DFT results

When TiCu3 in No. 59 is calculated with HSE06, the atomic volume is 13 Å³ per atom.

When ScAlN2 in No. 156 (biaxial ε∥ = +2%, (11-20) plane) is calculated with PBEsol on HSE06 bands with spin–orbit coupling, the mean mobility of electrons over crystal directions at 300 K is 140.9 cm² V⁻¹ s⁻¹, the mean μe in the strained plane at 300 K is 125.1 cm² V⁻¹ s⁻¹ and the μe,⊥(300 K) along the strain-plane normal is 172.3 cm² V⁻¹ s⁻¹.

When SrAg6F8 in No. 148 is calculated with PET-MAD-S 1.6 (machine-learned potential), the enthalpy of formation is -1.7 eV atom⁻¹.

When Ca2RuZn6 in No. 164 is calculated with r²SCAN+rVV10+SOC, the atomic volume is 18 Å³ per atom.

We ran PBEsol on OsTeSe in No. 31 (remark: doubtful) and found that its direction-averaged optical dielectric constant is 18.62, its average lattice thermal conductivity at 300 K is 24.39 W m-1 K-1, its directionally averaged lattice thermal conductivity at 300 K without isotope scattering is 25.99 W m-1 K-1 and its n_avg (long-wavelength limit, mean over directions) is 4.315.

We ran r2SCAN on MgZnO2 in No. 31 and found that its atomic volume is 12 Å³ per atom.

We ran AM05 on MoWSi2C4 in No. 156 and found that its enthalpy of formation is 0.2 eV atom⁻¹.

We ran MACE-MPA-0 (machine-learned potential) on Rh5Ni in No. 123 (+2% [001] uniaxial strain, lateral dimensions fixed) and found that its wavenumber of the lowest-lying optical phonon at the Brillouin zone centre (negative if imaginary) is 87.91 cm^-1.

We ran GFN1-xTB (tight binding) on In2Al2NP3 in No. 38 and found that its atomic volume is 21 Å³ per atom.

We ran MACE-MPA-0 (machine-learned potential) on Zn2SnSiN4 in No. 82 (biaxial ε∥ = -1%, (001) plane) and found that its atomic volume is 12 Å³ per atom.

We ran r²SCAN+D3(BJ) on I4BrCl in No. 1 (remark: doubtful) and found that its CBM effective mass is 1.78 m_e.

We ran r2SCAN on Sc2HfCu in No. 123 (+1% [001] uniaxial strain) and found that its atomic volume is 20 Å³ per atom.

When Ti3V3C4Si2 in No. 156 is calculated with PBEsol, the D(E) averaged from about 0.4 eV below to about 0.4 eV above EF is 0.405 states/eV per atom, the arithmetic mean of the Voigt and Reuss shear moduli is 152.6 GPa, the polycrystalline Young's modulus (Hill) is 370.9 GPa, the C11 is 390.8 GPa, the C12 is 104.7 GPa and the C13 is 145.1 GPa.

We ran r²SCAN+D3(BJ) on Hf2SiGeO8 in I-4m2 and found that its calculated energy gap is 5.7 eV.

When Ti5S2Se6Te2 in P3m1 (-1% biaxial strain in the (0001) plane) is calculated with rVV10, the atomic volume is 23 Å³ per atom.

When Al4P2AsSb in No. 82 is calculated with SOGGA, the enthalpy of formation is -0.3 eV atom⁻¹.